Calculated properties

Within PBE+D3, δ-HAlO2 in Pmn21 (under 5 GPa) is found to have a theoretical smallest direct gap of 6.328 eV.

Within HSE06@PBE, Al2Ga2SbAs3 in Fmm2 is found to have a theoretical smallest direct gap of 1.376 eV.

Within DFT (PBE), hexagonal Y2O2S in P-3m1 is found to have a theoretical smallest direct gap of 3.363 eV.

Ti2HfSiO8 in Pm was studied in DFT (PBEsol), where its theoretical smallest direct gap equals 1.734 eV.

CsP4F13 in I-4 (-2.25% strain along [001], no Poisson relaxation) was studied in HSE06@PBE, where its theoretical smallest direct gap equals 6.386 eV.

Within PBE0, ZrHfSi2S8 in I-4m2 is found to have a theoretical smallest direct gap of 3.524 eV.

Within PBE+D3(BJ), ordered ZnS0.5Se0.5 in Cm ([001]–[010] shear strain: +5.4%) is found to have a theoretical smallest direct gap of 1.607 eV.

WNa2O4 in Fd-3m (under 10 GPa) was studied in GLLB-SC, where its theoretical smallest direct gap equals 7.726 eV.

PbMgSSe in P3m1 was studied in DFT-LDA, where its theoretical smallest direct gap equals 1.653 eV.

Within DFT-LDA, WTiO5 in I4mm is found to have a theoretical smallest direct gap of 0.562 eV.

Within HSE03, a sheet of AlCuI4 (in-plane εxx = εyy = +0.5%) is found to have a theoretical smallest direct gap of 1.768 eV.

Within HSE03, KLaHfTiO6 in F-43m is found to have a theoretical smallest direct gap of 3.579 eV.

Within DFT (PBEsol), CaLaAlO4 in I4mm is found to have a theoretical smallest direct gap of 3.371 eV.

Within DFT (PBEsol), cubic perovskite TaNaO3 ((001) in-plane biaxial strain of +2%) is found to have a theoretical smallest direct gap of 2.911 eV. In the lab, unstrained TaNaO3 (perovskite, Pnma) shows a band gap of 4.0 eV (approximate).

Within GW (G₀W₀@PBE), SnHfO4 in Cmmm ((001) in-plane biaxial strain of -0.5%) is found to have a theoretical smallest direct gap of 3.971 eV.

Within DFT-LDA, Sc2Ge2Te5 in P-3m1 (+1.6% biaxial strain parallel to (10-10), zero out-of-plane strain) is found to have a theoretical smallest direct gap of 0.714 eV.

CaCdMg2Se4 in Cm ((001) in-plane biaxial strain of +2%) was studied in HSE06@PBE, where its theoretical smallest direct gap equals 2.657 eV.

Within r2SCAN meta-GGA, HCl in I4mm (under 3 GPa) is found to have a theoretical smallest direct gap of 6.014 eV.

Rb2Se3 in Cmc21 was studied in GLLB-SC, where its theoretical smallest direct gap equals 1.734 eV.

GeSi5N8 in R-3m (at 12 GPa) was studied in HSE06@PBE, where its theoretical smallest direct gap equals 3.902 eV.

Within HSE06 hybrid DFT, Al2YLaO6 in R32 is found to have a theoretical smallest direct gap of 6.257 eV.

ordered W0.25Mo0.75Te2 in Imm2 ([001] axis strained uniaxially by +2.4%) was studied in DFT (PBE), where its theoretical smallest direct gap equals 0.920 eV.

CO2 in P213 was studied in HSE06@PBE, where its theoretical smallest direct gap equals 6.080 eV.

Within DFT (PBE), scheelite-type HfGeO4 ([100] axis strained uniaxially by -1%) is found to have a theoretical smallest direct gap of 4.108 eV.

Sc2In3AlN6 in Cm (-2.4% biaxial strain in the (001) plane) was studied in DFT (PBE), where its theoretical smallest direct gap equals 1.435 eV.

HfAl2SrO6 in R32 was studied in PBE0@PBE, where its theoretical smallest direct gap equals 6.359 eV.

ScAlN2 in P-6m2 (+4.5% shear strain between [1-100] and [0001]) was studied in DFT (PBE), where its theoretical smallest direct gap equals 1.884 eV.

TiSr2N2Br2 in I4/mmm (under 15 GPa) was studied in PBE+rVV10L (remark: doubtful: the gap is so narrow that the bands may be crossed or inverted), where its theoretical smallest direct gap equals 0.341 eV.

Within r2SCAN0+D4, ordered InSb0.5P0.5 in P-4m2 is found to have a theoretical smallest direct gap of 0.984 eV.

Within DFT (PBEsol), ZnO in F-43m ([001]–[110] shear strain: +5.4%) is found to have a theoretical smallest direct gap of 0.531 eV. Experimentally, unstrained ZnO (zinc blende, F-43m) has a band gap of 3.27 eV.

CdS in P63mc ((10-10) in-plane biaxial strain of +1.5%) was studied in GLLB-SC, where its theoretical smallest direct gap equals 2.243 eV. In experiments on unstrained CdS (cubic, F-43m), the band gap is 2.41 eV.

Within DFT (PBE), Al3In2P2As3 in Cm (+2.4% strain along [001], no Poisson relaxation) is found to have a theoretical smallest direct gap of 0.863 eV.